## La2AgAu3Al4 (P-4m2)
DFT-r2SCAN results
elastic constant C11: 162 GPa
elastic constant C12: 52.2 GPa
elastic constant C13: 81.8 GPa
elastic constant C33: 139 GPa
elastic constant C44: 49.8 GPa
elastic constant C66: 32.6 GPa

## Tb2MnGa6 (Fm-3m)
DFT-r2SCAN results
elastic constant C11: 185 GPa
elastic constant C12: 33.8 GPa
elastic constant C44: 32.1 GPa